DFT results

compound  space group  functional  atomic volume [Å³/atom]
Cd4HgZnS6  P3m1  r2SCAN  24.5